Computed values

[PBEsol] ZrO2:Mg (Pca2₁, 9.38% cation-site substitution, 4.69% of O sites vacant for charge balance), stress-free, one quasi-random Zr29Mg3O61 cell (remark: not checked against measurements; a more distorted form of the stress-free polar phase is lower): unit-cell dimension a = 5.200 angstrom, b-axis length = 5.070 angstrom, lattice constant c = 5.075 angstrom
[PBEsol] AlN, layered hexagonal, buckling suppressed by constraint, In dopant on 16.7% of cation sites, clamped to the wurtzite phase's (0001) plane at +3% biaxial strain, one quasi-random Al40In8N48 cell (remark: not checked against measurements): unit-cell dimension a = 3.274 angstrom, lattice constant c = 4.472 angstrom
[PBEsol] fluorite-type AuGa2: length of lattice vector a = 6.0855 angstrom; vs experimental value: a = 6.07 Å (fluorite type (C1))
[r2SCAN] tetragonal OPd in P42/mmc, no. 131: length of lattice vector a = 3.053 angstrom, lattice parameter c = 5.364 angstrom; vs experimental value: a = 3.043, c = 5.338 Å (tetragonal, cooperite (PdS) type, X-ray diffraction)
[PBEsol] wurtzite Zn0.67Mg0.33O with Al on 12.5% of the cation sites and compensating vacancies on 6.25% of the cation sites, stress-free, one quasi-random Zn23Mg16Al6O48 cell (remark: not checked against measurements): unit-cell dimension a = 3.231 angstrom, lattice constant c = 5.108 angstrom
[r²SCAN+rVV10] magnesium-doped anatase TiO2 (8 f.u. cell, 1 Ti → Mg, 1 additional Mg inserted interstitially), lowest arrangement found, stress-free, space group P1, the ideal anatase cell's axes a ≤ b (remark: not checked against measurements): length of lattice vector a = 3.816 angstrom, cell length b = 3.919 angstrom, lattice parameter c = 9.309 angstrom, V_cell/Z = 34.80 Å^3, maximum lattice angle deviation from 90° = 0.5 degrees
[r2SCAN] HgSr in Pm-3m, no. 221: length of lattice vector a = 3.968 angstrom; vs experimental value: a = 3.93 Å (CsCl type)
[LDA] polar orthorhombic (Pca21) Hf0.5Zr0.5O2 with Mg on 3.12% of the cation sites, compensating vacancies on 1.56% of the O sites and uncompensated vacancies on 3.12% of the O sites, stress-free, one quasi-random Zr16Hf15MgO61 cell (remark: not checked against measurements): unit-cell dimension a = 5.167 angstrom, b-axis length = 4.993 angstrom, lattice constant c = 5.015 angstrom